Calculated properties

crystal & symmetry & case & functional & remark & formation energy [eV] \\
\hline
Hf$_{4}$NiSi & P4/mcc, tetragonal & neutral Hf vacancy, 24-atom supercell, referenced to the pure elements & HSE06 hybrid DFT & doubtful: it includes the strain energy of another functional's geometry & 3.25 \\